With WC, we obtain for Ba$_{8}$SiGeBr$_{8}$ (P$\bar{1}$) (remark: doubtful: it includes the strain energy of another functional's geometry) a ΔE$_{mix}$ vs. C2/m Ba$_{4}$SiBr$_{4}$ and C2/m Ba$_{4}$GeBr$_{4}$ of 0.022 meV per atom.